First-principles data

ZnSnN2 (zinc tin nitride) in P3m1, No. 156 by r²SCAN => electronic contribution to the dielectric constant 7.56, min ω_opt(Γ) 108 cm^-1, maximum zone-center phonon frequency with LO-TO splitting 737 cm^-1, mean polar phonon frequency 229 cm^-1
NaP4N7 in C2/c, (100) surface by r²SCAN => ionization potential (IP) 5.5 eV
Zr4AsTe5 in C2/m, No. 12 by r²SCAN => magnetization M 0.0 Bohr magnetons per atom
Ca-Pt-Ga compound CaPtGa in Pnma, No. 62 by r²SCAN => enthalpy of formation -1.0 eV atom⁻¹
yttrium nickel germanide (YNi2Ge2) in I4/mmm, No. 139 by r²SCAN => V/N 16 Å³/atom
TaN in P-62m, (21-30) surface by r²SCAN => surface energy 3.1 J m-2
GeH4 (monogermane) in P212121, No. 19 by HSE06+D3 => theoretical smallest direct band-gap energy Eg,dir 7.14 eV, density 1.95 g cm⁻³, formation energy with respect to competing phases 125 meV per atom
thulium rhodium germanide (TmRhGe) in Pnma, No. 62 by r²SCAN (remark: 4f moments left out) => magnetization M 0.0 Bohr magnetons per atom
lutetium zirconium oxide (Lu2ZrO5) in Cmcm, No. 63 by r²SCAN => r2SCAN phonon thermal conductivity in the a direction at 300 K from Boltzmann transport theory 12.77 W/(m K), κL along b at 300 K (r2SCAN, phonon BTE) 8.70 W/(m K), κL along c at 300 K (r2SCAN-BTE) 13.74 W/(m K), phonon MFP at 50% of cumulative κL at 300 K from the Boltzmann transport equation with r2SCAN 83.1 nm, direction-averaged phonon thermal conductivity of the isotopically pure crystal at 300 K from the Boltzmann transport equation with r2SCAN 11.76 W/(m K), Γ_4ph/Γ_total of heat-carrying phonons at 300 K (r2SCAN, BTE) 5.8 %
gadolinium molybdenum oxide (Gd2MoO6) in C2/c, No. 15 by r2SCAN+U (remark: without scattering by spins) => a-axis lattice thermal conductivity κ_lat at 300 K (r2SCAN+U, phonon BTE) 2.49 W/(m K), b-axis κL at 300 K from the phonon BTE with r2SCAN+U 2.32 W/(m K), c-axis lattice thermal conductivity at 300 K from the Boltzmann transport equation with r2SCAN+U 3.25 W/(m K), maximum directional κL at 300 K from the r2SCAN+U phonon Boltzmann transport equation 3.31 W/(m K), directionally averaged isotopically pure lattice thermal conductivity κ_lat at 300 K from the Boltzmann transport equation with r²SCAN+U 2.72 W/(m K)
scheelite strontium tungsten oxide in I41/a, No. 88 by r2SCAN+U => theoretical smallest direct band-gap energy Eg,dir 5.03 eV
Ag2CdSiSe3S in Pmn21, No. 31 by r²SCAN => enthalpy of formation -0.5 eV atom⁻¹
Mg2P2Se6 in R-3 by r2SCAN+rVV10 => incompressibility 28 GPa
YAG (yttrium aluminium garnet) in Ia-3d, No. 230, (100) surface plane by r²SCAN (remark: may be polar) => surface energy 2.6 J m-2
ordered ZnGeAs0.5P1.5 in C2, No. 5 by r²SCAN => density 4.49 g cm⁻³, formation energy with respect to competing phases 3 meV per atom, cohesive energy (E_coh) 3.23 eV atom⁻¹
TeSO5 in P-1, No. 2 by r²SCAN => V/N 14 Å³/atom
Pd2SbTe in P-6m2 by r²SCAN => incompressibility 109 GPa
MgGa2SiN4 in I-42m, temperature: 300, grain: 20, mass of: Ga, mass: 26.0 by Boltzmann equation in r2SCAN, with Ga's mass set to 26 => off-diagonal share of the phonon thermal conductivity at 300 K from r2SCAN Boltzmann transport with one atomic species assigned a different mass 0.23 %, r2SCAN BTE 4ph share of heat-carrying phonon scattering at T = 300 K with mass substitution on one element 2.0 %, phonon MFP at 50% κL accumulation at 300 K from the r2SCAN BTE with the atomic mass of one element modified 193.6 nm, κph,a (300 K, r2SCAN BTE, modified mass for one atomic species) 113.56 W/(m K), b-axis lattice thermal conductivity at 300 K (BTE, r2SCAN) with the atomic mass of one element changed 113.56 W/(m K), κph ∥ c (300 K, phonon BTE, DFT-r2SCAN, modified mass for one element) 108.61 W/(m K)
yttrium manganese iron oxide (Y2MnFeO6) in P21/c, No. 14 by Boltzmann equation in r2SCAN+U => κC/(κP + κC) at T = 300 K (r2SCAN+U phonon BTE) 15.00 %, average frequency-normalised phonon broadening at 300 K from r2SCAN+U Boltzmann transport calculations 2.90 %
sodium zinc indium telluride (NaZn2InTe4) in I-4, No. 82 by DD-r2SCANH with spin-orbit coupling => theoretical Eg 1.6 eV
Co-Cu-Al compound CoCu3Al6 in P3m1, No. 156 by r²SCAN => enthalpy of formation -0.3 eV atom⁻¹
CaAl2(PO4)2F2 in C2, No. 5 by r2SCAN+U => enthalpy of formation -3.2 eV atom⁻¹
La6FeSn2 in P-62m by r²SCAN => magnetization M 0.0 Bohr magnetons per atom
Bi6IrO12 in R-3 by r²SCAN => shear elastic modulus 26 GPa, Young's modulus of elasticity 71 GPa